Computed values

CoMoHf2 [No. 225] by DFT (r2SCAN) (remark: The state that began with all its spins parallel has lost its moments, and lies 31 meV per spin above this order in r2SCAN, which is far less than parallel spins do in the model. So its spins don't follow the model, and none of these values can be relied on) → mean spins by Hirshfeld partitioning (Co) 1.06 μB
Sb(0001)/Mo2C(101) (ζ-Fe2N type) by r2SCAN+rVV10 → work of interfacial separation per unit area 1.55 J m-2, work of adhesion (capped at twice the metal surface energy) 0.60 J m-2, wetting angle 0 °